Computed values

an O-site vacancy defect within a 180° ferroelectric domain wall lying in the (21-30) plane of wurtzite ZnO (stepped IDB* (a kink each 2½ cells), propagating through movement of those kinks, net defect charge +2, one defect in each 89 Å² of wall) was studied in HSE06 on r2SCAN+rVV10 geometries (remark: not checked against measurements; uncorrected for its images' field, which can attract the wall), where its defect–domain-wall binding energy (positive = attractive) equals 0.228 eV and its unsigned energy difference of the defect between the two domains equals 0.000 eV.
yttrium substituted on the zirconium site at the 180° domain wall on (010) in ferroelectric Pca2_1 ZrO2 (DW type: locally Pbca with tetragonal pattern inverted and no polar-layer offset, charge: -1, defect position in nonpolar parent cell: (0, 0, 0), DW area per defect: 54 Å²) was studied in r2SCAN+rVV10 (remark: not checked against measurements; uncorrected for its images' field, which can attract the wall), where its defect–domain-wall binding energy (positive = attractive) equals 0.042 eV and its unsigned energy difference of the defect between the two domains equals 0.000 eV.
Within r2SCAN on r2SCAN+rVV10 geometries, Sc substituting for Al at the 180° domain wall on (10-10) in wurtzite AlN (IDB*-type zigzag wall, +4% biaxial c-plane strain, defect charge 0, wall area per defect 94 Å²) (remark: not checked against measurements) is found to have a defect–domain-wall binding energy (positive = attractive) of 0.159 eV and an unsigned energy difference of the defect between the two domains of 0.000 eV.
Within LDA on r2SCAN+rVV10 geometries, a proton bound to N at the 180° domain wall on (10-10) in wurtzite AlN (the zigzag inversion boundary IDB*, charge +1, one defect per 185 Å² of wall) (remark: not checked against measurements; uncorrected for its images' field, which can attract the wall) is found to have a defect–domain-wall binding energy (positive = attractive) of 0.576 eV and an unsigned energy difference of the defect between the two domains of 0.000 eV.